Calculated properties

We ran r2SCAN+rVV10 on Ti-doped polar orthorhombic Hf0.25Zr0.75O2 (Pca2₁) with Ti on 6.25% of cation sites (stress-free, one quasi-random Zr23Hf7Ti2O64 cell, uniform polarization reversal with oxygen crossing the cation planes, through Pbcm) (remark: this method missed its lab check; real films switch at far lower fields) and found that its intrinsic coercive field from the path's steepest slope (forward) is 13.5 MV/cm and its intrinsic coercive field from the path's steepest slope (backward) is 13.5 MV/cm. When a Ga atom (with a share of the trapped electrons; neighbours O at 1.90, 1.94 and 1.96 Å; nearest metal In at 2.65 Å; 4.07 Å from the defect) at interstitial H (charge -1; as a hydroxyl; nearest metals Ga at 2.3 Å, Ga at 2.4 Å, In at 2.7 Å, In at 2.8 Å and In at 3.0 Å) in amorphous In-Ga-Zn oxide (In:Ga:Zn = 2:3:1) is calculated with HSE06 on r2SCAN geometries (remark: such values missed their lab check; a learned potential made the glass; metals trap two of the electrons, and in HSE06 such forms are almost never as stable as charge +1; includes a lasting rearrangement of the glass), the quadrupole coupling C_Q of ⁷¹Ga is -32.9 MHz and the field-gradient asymmetry η is 0.59. We ran DFT-HSE06 on vanadium (V, which isn't a vacancy) on Mo's site in 3R-MoS2 (R3m) (remark: this method missed its lab check) and found that its highest stable charge is 0.00 e and its lowest stable charge is -1 e. When the complex formed by Mn incorporated on the Ga sublattice and H in an interstitial position in GaN (net spin 3 μB at charge +2 and 4 μB at charge +1) is calculated with DFT-HSE06 (remark: the pair isn't bound at some charges; the carrier changes its orbital on the way; from an extrapolated curve; such barriers missed their lab check, and real ones can be far lower), the classical capture barrier from the configuration-coordinate curves (electron capture at charge +2) is 1.62 eV. When a shorted capacitor of tetragonal (P4mm) BaTiO3 (001) between Ru(0001) electrodes (11 cation planes thick, ending in TiO2, hcp Ru strained to fit the film, abrupt single-domain model, at the interface that the polarization points away from) is calculated with r2SCAN+rVV10 (remark: not checked against measurements), the areal density of contacts from the film's Ba to the electrode's Ru is 3.2 per nm², the shortest length of contacts from the film's Ba to the electrode's Ru is 4.27 Å and the mean length of contacts from the film's Ba to the electrode's Ru is 4.29 Å. When gaseous MgCl (name: magnesium monochloride) is calculated with binary-encounter-Bethe (BEB) theory on G0W0 levels//ωB97X-D3(BJ) (remark: this method missed its lab check), the peak total electron-impact ionization cross section is 7.20 Å². When an ordered monolayer of the phosphonic acid C11H26NO3P (R-PO(OH)2 → RPO3H* + H*, R = 11-aminoundecyl, H* on a surface anion) on wurtzite ZnO, clean (10-10) surface (2.39 molecules per nm², 2 per cell) is calculated with optB88-vdW on rev-vdW-DF2 geometries (remark: not checked against measurements; protons moved, so the layer isn't quite the equation's product), the reaction energy per molecule (from the uncoated surface and the gas, negative if favourable) is -4.54 eV. We ran DFT-HSE06 on Li in an interstitial position in Ge4SeS3 (P-1) (an ordered alloy) and found that its distance from the Li atom to its nearest neighbour, S (charge +1) is 2.32 Å. When the complex formed by Ga incorporated on the Al sublattice and an O-site vacancy in θ-Al2O3 (in its lowest form at each charge) is calculated with DFT-r2SCAN (remark: not checked against measurements), the lowest principal value of the elastic dipole (positive if it expands the crystal) (charge -2, Fermi level at the valence band top) is 9.8 eV, the middle principal value of the elastic dipole (positive if it expands the crystal) (charge -2, Fermi level at the valence band top) is 10.2 eV and the highest principal value of the elastic dipole (positive if it expands the crystal) (charge -2, Fermi level at the valence band top) is 17.2 eV. When a C atom (in a molecule with no bond to the surface; bonded to H, 2 C and Ir; one of 8 alike) of intact adsorbed (1,3-cyclohexadiene)(methylcyclopentadienyl)iridium on α-cristobalite SiO2(101) with 4.9 single silanols per nm² (coverage 0.61 per nm²) is calculated with r2SCAN+rVV10, the bond length C-H is 1.08 Å, the shortest bond length C-C is 1.43 Å, the longest bond length C-C is 1.44 Å, the bond length C-Ir is 2.12 Å and the height above the adsorbate-free surface's top heavy atom is 1.0 Å. We ran LAK on r2SCAN geometries on a Ga atom (bonded to 4 O; 2.75 Å from the defect) at an O vacancy holding two H (charge 0; as two H on metals; the missing O was bonded to 2 In and 2 Zn; nearest metals In at 2.0 Å, Zn at 2.0 Å, Zn at 2.2 Å, In at 2.7 Å and Ga at 3.3 Å) in a-InGaZnO4 (cooling rate 3 K/ps) (remark: such values missed their lab check; a learned potential made the glass) and found that its quadrupole coupling C_Q of ⁷¹Ga is -21.4 MHz. When one impact of a neutral 50 eV Kr atom on bare monoclinic HfO2(-111) slab (incident along the normal, aimed at a point 0.1 Å from the highest Hf atom, on a line that passes 1.69 Å from O at the top and 0.10 Å from Hf 0.9 Å below the top, slab at 0 K, depths below the host's highest atom, negative above it) is calculated with r2SCAN molecular dynamics (remark: one trajectory, not a mean), the gain in potential energy (at 1.2 fs) is -0.03 eV, the gain in potential energy (at 7.3 fs) is -0.05 eV, the gain in potential energy (at 13.3 fs) is 0.06 eV, the gain in potential energy (at 19.4 fs) is 1.10 eV, the gain in potential energy (at 25.7 fs) is 8.81 eV and the gain in potential energy (at 33.2 fs) is 35.70 eV.